Calculations on the reaction SiH3* → SiH2* + H* (decomposition of an adsorbed fragment; the group's H moves to a surface Si atom that is three or more bonds from its site) at the two atoms of one dimer (Si-SiH3 and Si-H) on otherwise clean Si(001)-(2×1) with one subsurface Ge atom directly below the reaction site (2.36 nm² slab cell) with transition-state theory on r2SCAN+rVV10 (remark: this method missed its lab check on barriers; a bare dimer is flat rather than buckled in some state; a spin crossing wasn't calculated; a structure isn't fully relaxed) yield a log10 k (k in s⁻¹) at 400 °C of 6.4, a log10 k (k in s⁻¹) at 600 °C of 7.8, a log10 k (k in s⁻¹) at 800 °C of 8.7 and a log10 k (k in s⁻¹) at 1000 °C of 9.3.
With rev-vdW-DF2, we obtain for N2H4* → NH2NH* + H* on Ru(10-15) with 2.4 Me-amd per nm² (1.69 nm² cell, Me-amd: N,N'-dimethylacetamidinate) (remark: this method missed its lab check on clean surfaces' barriers; the barrier may be too high, as the path starts above the reactants' lowest state) an ETS − EIS, with the adsorbed reactant as initial state of 0.81 eV and a transition-state energy relative to the separately adsorbed products of 1.13 eV.
Calculations on the band of the N-C stretch of CH2 bonded to C and N (mixed with the N-C stretch of CH3 bonded to N; 3 modes per cell) at the reacting site after the step Si-H* + Hf(NEtMe)4 → Si-Hf(NEtMe)3* + HNEtMe on H-passivated Si(111) surface with one H bonded to each top-layer Si (lateral cell size 1.2 nm²) with rev-vdW-DF2 (remark: not checked against measurements; the product may have lower forms) yield a per-cell infrared absorption intensity for light polarized normal to the surface of 9.9 km/mol.
Calculations on an H atom (neighbours Zn at 1.67 Å (which has 3 O), Zn at 1.70 Å (4 O); nearest O at 2.59 and 2.60 Å) at an O vacancy holding one H (charge -1; as H on metal; the missing O was bonded to 4 Zn; nearest metals Zn at 1.7 Å, Zn at 1.8 Å, Zn at 1.9 Å, Zn at 2.1 Å and Zn at 3.2 Å) in amorphous In-Zn-O with In:Zn = 1:5 with LAK on r2SCAN geometries (remark: such values missed their lab check, which had only other elements; a learned potential made the glass; it may ionize in a larger cell; metals trap two of the electrons, and in HSE06 such forms are almost never as stable as charge +1) yield a nuclear quadrupole coupling constant C_Q of ²H of 0.084 MHz and an asymmetry parameter η of the electric field gradient tensor of 0.05.
Calculations on the reactant complex of the gas-phase protolysis Ir(acac)(cod) + (CH3)2NNH2 → Ir(CH3N(CH3)NH)(cod) + Hacac (singlet; Hacac: acetylacetone (enol), acac: acetylacetonate, cod: 1,5-cyclooctadiene) with ωB97X-D3(BJ) yield an iridium–oxygen distance for the bond that the reaction cleaves of 2.08 Å, an Ir-O Mayer bond order (bond broken by the reaction) of 0.65, a hydrogen–nitrogen distance for the bond that the reaction cleaves of 1.02 Å, a H-N Mayer bond order (bond broken by the reaction) of 0.98, a d(Ir–N) for the bond formed by the reaction of 2.37 Å and an Ir-N Mayer bond order (bond formed by the reaction) of 0.24.
With PBE0-D3(BJ) on r2SCAN+rVV10 geometries, we obtain for the reaction Zn-O + H2 → Zn-H + H-O of one molecule with one Zn-O bond in ZnSnO3 in the amorphous state (one typical site with d(Zn–O) = 1.99 Å, CN(attacked Zn) = 4 O, CN(leaving O) = 4 Zn, ∠Zn–O–Zn = 90°, 109° and 113° to this bond) (remark: a learned potential made the glass) a theoretical Eg (Γ point, unreacted cell without the molecule) of 3.16 eV and a theoretical HOMO–LUMO gap of the reactant-complex cell at Γ of 3.23 eV.
With r2SCAN meta-GGA, we obtain for a Zn atom (bonded to 4 O; 2.53 Å from the defect) at interstitial H (charge -1; as a hydroxyl; nearest metals Zn at 2.5 Å, Zn at 2.5 Å, Zn at 3.3 Å, Zn at 3.4 Å and Zn at 3.6 Å) in amorphous Ga-Zn-O with Ga:Zn = 1:5 (remark: not checked against measurements; a learned potential made the glass; it may ionize in a larger cell; metals trap two of the electrons, and in HSE06 such forms are almost never as stable as charge +1; without the cell's charged background, about 0.2 eV higher per unit of positive charge; with the core hole its sign may differ) a ΔEB(Zn 1s, initial state) with respect to the pristine-film Zn average of -0.24 eV and a defect-induced initial-state shift in the Zn 1s binding energy of the same atom of 0.21 eV.
Calculations on a Zn atom (neighbours O at 2.02, 2.03, 2.03 and 2.17 Å; H at 1.83 Å; nearest metal Zn at 2.96 Å; 1.83 Å from the defect) at interstitial H (charge -1; as H on metal; nearest metals Zn at 1.8 Å, In at 2.0 Å, Zn at 2.6 Å, Ga at 2.8 Å and Ga at 2.9 Å) in amorphous indium gallium zinc oxide with an atomic ratio of In:Ga:Zn = 1:3:2 with r2SCAN meta-GGA (remark: such values missed their lab check; a learned potential made the glass; usually not the lowest form at this charge) yield a ⁶⁷Zn quadrupole coupling C_Q (eQV_zz/h) of -7.6 MHz and an asymmetry parameter η of the electric field gradient tensor of 0.30.
With r2SCAN+rVV10, we obtain for one H2O molecule in Hf2Si2O5N2 in the amorphous state (at one cell's bottleneck, in a ring of 2 Hf, 4 Si, 1 N and 5 O atoms, centred 1.72 Å from the nearest atom of the undisturbed glass, closest contact H to O 1.38 Å) (remark: a learned potential made the glass; for the intact gas, which may also react with the glass) a hop distance over the barrier of 3.4 Å, a maximum net displacement of a glass atom in the jump over the barrier of 0.6 Å, an ETS − E(shallower site) for that single hop at coarser settings of 0.41 eV and an Em of that single hop from its lower-energy site (coarser settings) of 1.83 eV.
With transition-state theory on RPBE with r2SCAN+rVV10's prefactor, we obtain for Mn/Au(100), single adatom at a close-packed step (remark: the same calculation in r2SCAN+rVV10 missed its lab check on barriers) a downhill hop rate across the step edge, per path, 25 °C of 0.017 s⁻¹, a downhill hop rate across the step edge, per path, 100 °C of 13 s⁻¹, a downhill hop rate across the step edge, per path, 250 °C of 27000 s⁻¹ and a downhill hop rate across the step edge, per path, 400 °C of 1.8e+06 s⁻¹.
Calculations on a C atom (in C2H6Ga; bonded to 3 H and Ga; one of 2 alike) of reacted GaMe3 (split into C2H6Ga (on F and O) and CH3 (on Zn)) on fluorinated w-ZnO(10-10), 11.9 F nm⁻² (surface concentration Γ = 0.75 nm⁻²) with r2SCAN ΔSCF on r2SCAN+rVV10 geometries (remark: its lab check passed, but had no case like this; the surface is metastable, as it has a lower form; other products may be lower) yield a C 1s core-level binding energy (CLBE, from the surface's pre-adsorption vacuum level, aligned to one measured peak) of 289.80 eV.
Calculations on the (Sc_Al–C_N) defect complex in w-AlN (lowest-energy structure taken separately for each charge) with HSE06 hybrid DFT (remark: its two charges lie on unlike sites or axes; not checked against measurements) yield a (+3/0) transition level above the valence band of 0.48 eV, a shift per unit pressure of the (+3/0) defect level measured from the valence band edge, ET − EV of -10 meV/GPa and a pressure derivative of the (+3/0) level depth below the conduction-band minimum of 54 meV/GPa.
With r2SCAN+rVV10, we obtain for a surface Ta atom (bonded to H and 10 Ta; level with the adsorbate-free surface's top heavy atom; one of 2 alike) beside reacted SiHCl3 (split into ClSi (on Ta), H (on Ta) and 2 × Cl (on Ta)) on Ta(110) (clean surface) (surface concentration Γ = 0.81 nm⁻²) (remark: other products may be lower) a d(Ta–H) of 2.03 Å, a shortest Ta–Ta bond of 2.76 Å and a longest Ta–Ta bond length of 3.30 Å.
Calculations on InN (P63mc) with Te on 6.25% of the N sites (2.0×10²¹ cm⁻³) (periodic array of neutral dopants, at the undoped r2SCAN lattice, no spin-orbit coupling) with r2SCAN meta-GGA (remark: not checked against measurements) yield an EF − EC (rigid-band approximation, undoped host at the same electron concentration) of 2.065 eV and a D(EF) for rigid bands of the pure host at matched electron density of 3e+21 per eV per cm³.
Calculations on the (C_B–C_B) defect complex in zinc blende BN (spin-1/2 center with charge -1 and roughly C1 symmetry) with PBEsol on HSE06 geometries (remark: this charge is never the stable one) yield a N↑ − N↓ summed over all B atoms of 0.16 electrons, a N↑ − N↓ summed over all C atoms of 0.46 electrons and a N↑ − N↓ summed over all N atoms of 0.38 electrons.
Calculations on the band of the antisymmetric Mo-C stretch of C bonded to three Mo and O (mixed with the skeletal bend at C bonded to three Mo and O; one mode per cell) at the reacting site after the step Ru(dmbd)(CO)3 → Ru(dmbd)(CO)2* + CO* (dmbd = 2,3-dimethylbutadiene) on Mo(110) (clean) (lateral cell size 1.1 nm²) with rev-vdW-DF2 (remark: not checked against measurements; the product may have lower forms) yield a per-cell infrared absorption intensity for light polarized normal to the surface of 0.1 km/mol.